Computed values

compound, space group, case, functional, remark, result
intermetallic Sc5Fe2Cu, Fmmm, -, MS0, -, electronic DOS in a window of about ±0.4 eV centered on the Fermi energy 1.096 states/eV per atom
aluminum boride AlB2, P6/mmm, "Ti-on-Al substitution (Ti_Al), substitution level 1/24", optPBE-vdW, -, electronic DOS in a window of about ±0.4 eV centered on the Fermi energy 0.130 states/eV per atom
intermetallic Ti2Pd3, C2/m, "Al-on-Pd substitution (Al_Pd) (next to 7 Pd and 5 Ti), substitution level 1/18", HSE06, -, electronic DOS in a window of about ±0.4 eV centered on the Fermi energy 0.479 states/eV per atom
hafnium titanium niobium nitride HfTi5Nb2N8, I4/mmm, -, r²SCAN, -, electronic DOS in a window of about ±0.4 eV centered on the Fermi energy 0.445 states/eV per atom
Au3Cu2, R-3m, "Ag substituting for Au (next to 9 Au and 3 Cu), 1 in 21", r2SCAN+SOC, -, electronic DOS in a window of about ±0.4 eV centered on the Fermi energy 0.300 states/eV per atom
magnesium antimonide Mg7Sb, P-6m2, -, rSCAN, doubtful, electronic DOS in a window of about ±0.4 eV centered on the Fermi energy 0.372 states/eV per atom
hcp Al, P63/mmc, "Pb substituting for Al, 1 in 48", PBEsol, -, electronic DOS in a window of about ±0.4 eV centered on the Fermi energy 0.451 states/eV per atom
Ti2BN, Cmcm, "neutral vacant N site (Va_N), 32-atom simulation cell", LDA, -, electronic DOS in a window of about ±0.4 eV centered on the Fermi energy 0.425 states/eV per atom
intermetallic MoAl5, P6_322, -, MS-B86bl, -, electronic DOS in a window of about ±0.4 eV centered on the Fermi energy 0.193 states/eV per atom
TiNb2Mo3, P4/mmm, -, HSE12, -, electronic DOS in a window of about ±0.4 eV centered on the Fermi energy 0.865 states/eV per atom
MgScCu2Ga2, P-3m1, "neutral Ga-on-Sc antisite, 36-atom cell", N12, -, electronic DOS in a window of about ±0.4 eV centered on the Fermi energy 0.390 states/eV per atom
intermetallic Pt2Co5Al7, P2/m, -, BEEF-vdW, -, electronic DOS in a window of about ±0.4 eV centered on the Fermi energy 0.418 states/eV per atom; spin polarization around the Fermi energy 28.66 %; max. atomic spin moment m_s 0.700 Bohr magnetons